compound & symmetry & case & functional & remark & ⁹¹Zr anisotropic hyperfine coupling constant b (A∥ = a + 2b) [MHz] \\
\hline
HfZrO4 & Pc & Ga on Hf's site next to a vacancy of O, polar orthorhombic phase, Hf and Zr in alternate (001) planes, charge 0, spin 1/2, on the O site with 2 Hf and 1 Zr at a mean 2.11 Å, about C1 symmetry, nucleus: Zr with 6 O at 2.01 to 2.19 Å, 3.98 Å from the atom with the most spin & DD-PBE0 on HSE06 geometries & this charge is never the stable one; the isotropic part lacks core polarization & -3.18 \\
monoclinic zirconia & P2_1/c & osmium replacing zirconium (Os_Zr), charge +2, spin 1, about C1 symmetry, nucleus: Zr with 7 O at 2.04 to 2.27 Å, 3.46 Å from the atom with the most spin & HSE & hardly checked against measurements for such a metal; the isotropic part lacks core polarization & -1.01 \\